Simulation summary

Calculations on MgZnO2 (P3m1) with DFT-LDA (remark: doubtful: it includes the strain energy of another functional's geometry) yield a total energy minus that of the Cm configuration in which 56% of pairs are unlike of 0.451 meV per atom.